Simulation summary

SG4 predicts that the HgBiAs(11$\bar{2}$0) surface (R3m) (10.0 Å film) has a calculated lowest direct bandgap of 0.546 eV.

HSE06 hybrid DFT gives the (100) surface of RbCl3 (P-1) (11.0 Å film) a calculated lowest direct bandgap of 3.907 eV.

DFT-LDA predicts that the low-cristobalite aluminum orthophosphate(110) surface (C222$_{1}$) (5.1 Å film) has a calculated lowest direct bandgap of 5.784 eV.

HSE06 hybrid DFT predicts that the In$_{3}$GaPAs$_{3}$(11$\bar{2}$0) surface (P3m1) (6.3 Å film) has a calculated lowest direct bandgap of 1.639 eV.

HSE06 hybrid DFT predicts that the cesium tetrafluoroarsenite(100) surface (C2) (7.6 Å film) has a calculated lowest direct bandgap of 6.400 eV.

HSE06 hybrid DFT predicts that CuAlSeTe (Cc) has a calculated lowest direct bandgap of 2.181 eV and a directionally averaged hole effective mass (harmonic mean) of 0.358 m_0.

HSE06 hybrid DFT predicts that the Ti$_{2}$TaNi$_{2}$Al$_{5}$(101) surface (P4/mbm) (3.6 Å film) (remark: doubtful: the gap is so narrow that the bands may be crossed or inverted) has a calculated lowest direct bandgap of 0.081 eV.

GW (G0W0 from r²SCAN) gives the K$_{2}$Pt(111) surface (Fm$\bar{3}$m) (8.6 Å film) a calculated lowest direct bandgap of 2.615 eV.

r2SCAN meta-GGA predicts that the (100) surface of CsAc2F7 (Cmmm) (3.9 Å film) has a calculated lowest direct bandgap of 5.998 eV.

HSE12s gives the AuBiTe(001) surface (P2$_{1}$3) (6.9 Å film) a calculated lowest direct bandgap of 0.834 eV.

HSE06 hybrid DFT predicts that SrCuBiSe$_{3}$ (P2$_{1}$/m) has a calculated lowest direct bandgap of 1.524 eV.

r²SCAN+rVV10 gives the lead hexafluorozirconate(110) surface (Cmme) (9.3 Å film) a calculated lowest direct bandgap of 5.866 eV.

HSE06+D3(BJ) gives W$_{2}$Mo$_{3}$S$_{2}$Se$_{8}$ (Cm) (remark: doubtful: the k-points may have missed a band edge, or a crossing of bands) a calculated lowest direct bandgap of 2.030 eV.

HISS gives the (001) surface of Hf2TiO6 (P42/mnm) (14.0 Å film) a calculated lowest direct bandgap of 4.656 eV.

HISS+SOC predicts that the SrAg$_{2}$S$_{2}$(0001) surface (P$\bar{3}$m1) (13.8 Å film) has a calculated lowest direct bandgap of 2.306 eV.

PBEsol+D3 gives a 2D sheet of barium pyroselenite (C2/c) (1 layer) a calculated lowest direct bandgap of 3.424 eV.